compound, space group, case, functional, remark, result
cubic boron monoarsenide (BAs), F4̄3m, "in biaxial tension in (110), equal strains in the plane, free along its normal", HSE06 on r2SCAN geometries, on a coarse k-mesh that may miss the band edges, band gap (at r2SCAN's highest stress) 0.68 eV
TiO2, P42/mnm, "rutile-type structure, in tension along [110], other stresses relaxed", r2SCAN, on a k-mesh that may miss the band edges; past the first instability in r2SCAN, calculated band gap (at 13.8% tensile strain) 2.14 eV; calculated band gap (at 15% tensile strain) 2.06 eV; calculated band gap (at 17.5% tensile strain) 1.90 eV; calculated band gap (at 20% tensile strain) 1.73 eV